Crystal & Symmetry & System & Theory & Result \\
\hline
Mn2TeSe & R-3m & +3% shear strain between [11-20] and [0001] & PBEsol & avg. NN distance rNN 2.648 Å; smallest first-neighbour distance of selenium 2.597 Å; longest Se bond length in the first coordination shell 2.662 Å \\
PbHfO3 & P4mm & on the lattice of PbTiO3 & r2SCAN & avg. NN distance rNN 2.068 Å; average distance from the Hf site to its 5 nearest neighbors 1.984 Å \\
Ga1 S3 Sb1 & - & atomically thin sheet & PBEsol & avg. NN distance rNN 2.535 Å; height difference Δz between the highest and lowest atoms 6.034 Å; lattice parameter a 3.691 Å; average distance from the Ga site to its 6 nearest neighbors 2.530 Å \\
1T-niobium(IV) selenide & P-3m1 & -1.5% biaxial strain in the (0001) plane, other dimensions held & PBE+D3(BJ) & avg. NN distance rNN 2.586 Å; smallest first-neighbour distance of selenium 2.586 Å; longest Se bond length in the first coordination shell 2.586 Å \\
MgCd₂HgTe₄ (magnesium cadmium mercury telluride) & Pm & +1.12% shear strain between [010] and [100] & LDA & avg. NN distance rNN 2.772 Å; smallest first-neighbour distance of magnesium 2.757 Å; longest Mg bond length in the first coordination shell 2.768 Å \\
TiTaNb2Ir8 & R3m & on the lattice of TiTaNb2Co8 & r2SCAN & avg. NN distance rNN 2.477 Å; average distance from the Ir site to its 6 nearest neighbors 2.350 Å \\
Mo3 Re1 S4 Te4 & Pm & +2.4% biaxial strain in the (001) plane, other dimensions held & r2SCAN+D3(BJ) & avg. NN distance rNN 2.533 Å; smallest first-neighbour distance of rhenium 2.445 Å; longest Re bond length in the first coordination shell 2.937 Å \\
CaBe2Ge2-type LaNi₂As₂ & - & -3.6% biaxial strain in the (001) plane, other dimensions held & PBE & avg. NN distance rNN 2.521 Å; smallest first-neighbour distance of nickel 2.357 Å; longest Ni bond length in the first coordination shell 2.395 Å \\
TaIrTe₄ (tantalum iridium tetratelluride) & Pmn2₁ & +2% biaxial strain in the (001) plane, other dimensions held & r2SCAN+D3(BJ) & avg. NN distance rNN 2.694 Å; smallest first-neighbour distance of tellurium 2.642 Å; longest Te bond length in the first coordination shell 2.977 Å \\
Ge2SiP3 & - & sheet, +4.5% biaxial strain in its plane & PBE & avg. NN distance rNN 2.369 Å; height difference Δz between the highest and lowest atoms 4.735 Å; smallest first-neighbour distance of germanium 2.395 Å; longest Ge bond length in the first coordination shell 2.549 Å \\
In₂GaAlSb₄ (indium gallium aluminum antimonide) & Pmm2 & +3% uniaxial strain along [010], other dimensions held & r2SCAN & avg. NN distance rNN 2.743 Å; smallest first-neighbour distance of aluminum 2.707 Å; longest Al bond length in the first coordination shell 2.743 Å \\
La₂PbSnO₆ (lanthanum lead tin oxide) & R-3 & +2.4% uniaxial strain along [11-20], other dimensions held & PBE & avg. NN distance rNN 2.218 Å; smallest first-neighbour distance of lanthanum 2.370 Å; longest La bond length in the first coordination shell 2.609 Å \\
Ca1 S2 Se2 Sn3 & P4/mmm & +2% biaxial strain in the (001) plane, other dimensions held & PBEsol & avg. NN distance rNN 2.919 Å; smallest first-neighbour distance of calcium 2.919 Å; longest Ca bond length in the first coordination shell 2.975 Å \\
Pb₃WS₆ (lead tungsten sulfide) & Fm-3m & on the lattice of Ba3WS6 & r2SCAN & avg. NN distance rNN 2.705 Å; avg. 1NN shell distance (Pb site) 3.553 Å \\
Mo1 Se1 Te3 V1 & - & atomically thin sheet & PBEsol & avg. NN distance rNN 2.588 Å; height difference Δz between the highest and lowest atoms 3.644 Å; lattice parameter a 3.420 Å; b-axis lattice constant 5.967 Å; average distance from the V site to its 6 nearest neighbors 2.615 Å \\
LaLuO₃ (lanthanum lutetium oxide) & P2₁/m & +2.4% biaxial strain in the (100) plane, other dimensions held & PBEsol & avg. NN distance rNN 2.264 Å; smallest first-neighbour distance of oxygen 2.208 Å; longest O bond length in the first coordination shell 2.682 Å \\
intermetallic Ti₂Ta₂Ru₅Al & Amm2 & +2% uniaxial strain along [001], other dimensions held & r2SCAN & avg. NN distance rNN 2.662 Å; smallest first-neighbour distance of ruthenium 2.646 Å; longest Ru bond length in the first coordination shell 3.146 Å \\
InGaAl3As5 & R3m & +1.5% biaxial strain in the (0001) plane, other dimensions held & PBE & avg. NN distance rNN 2.510 Å; smallest first-neighbour distance of aluminum 2.493 Å; longest Al bond length in the first coordination shell 2.538 Å \\
GeSe & - & sheet, +0.75% biaxial strain in its plane & LDA & avg. NN distance rNN 2.538 Å; height difference Δz between the highest and lowest atoms 2.830 Å; smallest first-neighbour distance of selenium 2.538 Å; longest Se bond length in the first coordination shell 2.594 Å \\
W₂SnS₆ (tungsten tin sulfide) & P3m1 & +4.5% shear strain between [1-100] and [11-20] & PBE+D3(BJ) & avg. NN distance rNN 2.443 Å; smallest first-neighbour distance of sulfur 2.418 Å; longest S bond length in the first coordination shell 2.560 Å \\
Y3LuO6 & R3 & +3.6% biaxial strain in the (0001) plane, other dimensions held & PBE & avg. NN distance rNN 2.291 Å; smallest first-neighbour distance of yttrium 2.303 Å; longest Y bond length in the first coordination shell 2.410 Å \\
Ga₃AlN₄ (gallium aluminum nitride) & P-43m & +2% biaxial strain in the (001) plane, other dimensions held & PBEsol & avg. NN distance rNN 1.940 Å; smallest first-neighbour distance of gallium 1.973 Å; longest Ga bond length in the first coordination shell 1.973 Å \\
Ge5 N8 Si1 & I-4 & -4.5% biaxial strain in the (100) plane, other dimensions held & PBEsol & avg. NN distance rNN 1.770 Å; smallest first-neighbour distance of germanium 1.795 Å; longest Ge bond length in the first coordination shell 1.821 Å \\
W₃MoO₁₂ (tungsten molybdenum oxide) & Amm2 & +2.4% uniaxial strain along [010], other dimensions held & r2SCAN & avg. NN distance rNN 1.831 Å; smallest first-neighbour distance of oxygen 1.723 Å; longest O bond length in the first coordination shell 1.919 Å \\